C16H14Cl2O3 in P2_1; r2SCAN + SOC; valence spin splitting: 0.00 meV; conduction spin splitting: 0.00 meV